Mn on Ga's site next to a vacancy of Ga in wurtzite GaN (space group P63mc) (charge +2, spin 5/2, about Cs symmetry, nucleus: Ga with 4 N at 1.93 to 1.95 Å, 5.17 Å from the atom with the most spin) was studied in r2SCAN on HSE06 geometries (remark: a state with opposed spins is lower; the ground state is unsure), where its nuclear quadrupole coupling constant (NQCC) of gallium-69 equals 10.6 MHz and its Voronoi spin population of the atom equals -0.006 electrons.

A Be dopant on a Ga site (Be_Ga) in β-Ga2O3 (charge 0, spin 1/2, on the Ga site with 4 O at a mean 1.84 Å, about Cs symmetry, nucleus: Ga with 4 O at 1.83 to 1.87 Å, 3.36 Å from the atom with the most spin, mean of 2 alike) was studied in r2SCAN on HSE06 geometries, where its nuclear quadrupole coupling constant (NQCC) of gallium-69 equals 21.5 MHz and its Voronoi spin population of the atom equals 0.000 electrons.